compound & space group & method & result \\
\hline
C$_{4}$H$_{6}$Cl$_{4}$Cu$_{4}$N$_{4}$ & P2$_{1}$/c, no. 14 & r²SCAN+rVV10 & number of 3d electrons per copper atom in filled states 9.7; centroid of the occupied Cu 3d PDOS (E$_{VBM}$ = 0) -1.23 eV; number of 2p electrons per carbon atom in filled states 2.6; centroid of the occupied C 2p PDOS (E$_{VBM}$ = 0) -6.39 eV; number of 2p electrons per nitrogen atom in filled states 3.2; centroid of the occupied N 2p PDOS (E$_{VBM}$ = 0) -6.20 eV \\
Sr$_{4}$Ag$_{5}$Zn$_{2}$ & P2/m, no. 10 & DFT-r2SCAN & number of 4d electrons per silver atom in filled states 9.9; centroid of the occupied Ag 4d PDOS (E$_{F}$ = 0) -5.05 eV; number of 3d electrons per zinc atom in filled states 10; centroid of the occupied Zn 3d PDOS (E$_{F}$ = 0) -7.57 eV \\
Ca$_{2}$ScRh$_{4}$As$_{3}$ & P$\bar{4}$m2, no. 115 & DFT-r2SCAN & number of 4p electrons per arsenic atom in filled states 3.8; centroid of the occupied As 4p PDOS (E$_{F}$ = 0) -4.27 eV \\
YMg$_{30}$VO$_{32}$ & P4/mmm, no. 123 & r²SCAN+U & number of 4d electrons per yttrium atom in filled states 1.4; centroid of the occupied Y 4d PDOS (E$_{F}$ = 0) -9.44 eV; number of 3d electrons per vanadium atom in filled states 3.6; centroid of the occupied V 3d PDOS (E$_{F}$ = 0) -4.52 eV; number of 2p electrons per oxygen atom in filled states 5.5; centroid of the occupied O 2p PDOS (E$_{F}$ = 0) -8.26 eV \\
Sr$_{3}$Al$_{2}$MoO$_{9}$ & P$\bar{3}$m1, no. 164 & DFT-r2SCAN & number of 3p electrons per aluminum atom in filled states 0.7; centroid of the occupied Al 3p PDOS (E$_{VBM}$ = 0) -4.28 eV; number of 4d electrons per molybdenum atom in filled states 3.4; centroid of the occupied Mo 4d PDOS (E$_{VBM}$ = 0) -5.26 eV; number of 2p electrons per oxygen atom in filled states 5.1; centroid of the occupied O 2p PDOS (E$_{VBM}$ = 0) -2.78 eV \\
Y$_{2}$Ru$_{3}$Si & R$\bar{3}$m, no. 166 & DFT-r2SCAN & number of 4d electrons per yttrium atom in filled states 2.1; centroid of the occupied Y 4d PDOS (E$_{F}$ = 0) -2.42 eV; number of 4d electrons per ruthenium atom in filled states 7.4; centroid of the occupied Ru 4d PDOS (E$_{F}$ = 0) -2.35 eV; number of 3p electrons per silicon atom in filled states 2.8; centroid of the occupied Si 3p PDOS (E$_{F}$ = 0) -3.77 eV \\
AcPaS4 & P4/mmm & r²SCAN+rVV10 & number of 6d electrons per actinium atom in filled states 1.8; number of 5f electrons per actinium atom in filled states 0.5; centroid of the occupied Ac 5f PDOS (E$_{VBM}$ = 0) -2.70 eV; number of 6d electrons per protactinium atom in filled states 2.5; number of 5f electrons per protactinium atom in filled states 1.7; centroid of the occupied Pa 5f PDOS (E$_{VBM}$ = 0) -1.96 eV \\
uvarovite garnet Ca$_{3}$Cr$_{2}$Si$_{3}$O$_{12}$ & - & r²SCAN+U & number of 3d electrons per chromium atom in filled states 4.1; centroid of the occupied Cr 3d PDOS (E$_{VBM}$ = 0) -2.06 eV; number of 3p electrons per silicon atom in filled states 0.9; centroid of the occupied Si 3p PDOS (E$_{VBM}$ = 0) -4.86 eV; number of 2p electrons per oxygen atom in filled states 5.2; centroid of the occupied O 2p PDOS (E$_{VBM}$ = 0) -3.22 eV \\
Hf3CoCu2Al3 & P-62m & DFT-r2SCAN & number of 3p electrons per aluminum atom in filled states 2.5; centroid of the occupied Al 3p PDOS (E$_{F}$ = 0) -3.09 eV \\
C$_{11}$H$_{12}$N$_{4}$O & P$\bar{1}$, no. 2 & r²SCAN+rVV10 & number of 2p electrons per carbon atom in filled states 2.7; centroid of the occupied C 2p PDOS (E$_{VBM}$ = 0) -5.09 eV; number of 1s electrons per hydrogen atom in filled states 0.7; centroid of the occupied H 1s PDOS (E$_{VBM}$ = 0) -6.12 eV; number of 2p electrons per oxygen atom in filled states 4.7; centroid of the occupied O 2p PDOS (E$_{VBM}$ = 0) -3.19 eV \\
K$_{2}$TlCrI$_{6}$ & R$\bar{3}$, no. 148 & r²SCAN+U+rVV10 & number of 3p electrons per potassium atom in filled states 6.0; centroid of the occupied K 3p PDOS (E$_{VBM}$ = 0) -13.25 eV; number of 6s electrons per thallium atom in filled states 1.9; centroid of the occupied Tl 6s PDOS (E$_{VBM}$ = 0) -4.13 eV; number of 6p electrons per thallium atom in filled states 1.1; number of 3d electrons per chromium atom in filled states 4.7 \\
C$_{14}$H$_{8}$Cl$_{2}$N$_{4}$ & P2$_{1}$/c, no. 14 & r²SCAN+rVV10 & number of 3p electrons per chlorine atom in filled states 5.0; centroid of the occupied Cl 3p PDOS (E$_{VBM}$ = 0) -3.29 eV \\
YGaIrO$_{6}$ & P$\bar{3}$1c, no. 163 & DFT-r2SCAN & number of 5d electrons per iridium atom in filled states 6.0; centroid of the occupied Ir 5d PDOS (E$_{VBM}$ = 0) -4.94 eV; number of 2p electrons per oxygen atom in filled states 4.9; centroid of the occupied O 2p PDOS (E$_{VBM}$ = 0) -3.09 eV \\
C$_{12}$H$_{12}$MnN$_{10}$O$_{2}$ & P2$_{1}$/c, no. 14 & r²SCAN+rVV10 & number of 3d electrons per manganese atom in filled states 5.2; centroid of the occupied Mn 3d PDOS (E$_{VBM}$ = 0) -1.97 eV; number of 2p electrons per carbon atom in filled states 2.5; centroid of the occupied C 2p PDOS (E$_{VBM}$ = 0) -6.24 eV; number of 2p electrons per oxygen atom in filled states 5.1; centroid of the occupied O 2p PDOS (E$_{VBM}$ = 0) -5.62 eV \\
Sr2Ru3O10 & P-1 & DFT-r2SCAN & number of 4d electrons per ruthenium atom in filled states 5.5; centroid of the occupied Ru 4d PDOS (E$_{VBM}$ = 0) -4.52 eV; number of 2p electrons per oxygen atom in filled states 4.8; centroid of the occupied O 2p PDOS (E$_{VBM}$ = 0) -3.35 eV \\
La$_{3}$SeS$_{2}$ & P$\bar{3}$m1, no. 164 & r²SCAN+rVV10 & number of 5d electrons per lanthanum atom in filled states 2.1; number of 4f electrons per lanthanum atom in filled states 0.2; centroid of the occupied La 4f PDOS (E$_{F}$ = 0) -2.37 eV; number of 4p electrons per selenium atom in filled states 4.4; centroid of the occupied Se 4p PDOS (E$_{F}$ = 0) -4.36 eV; number of 3p electrons per sulfur atom in filled states 4.5 \\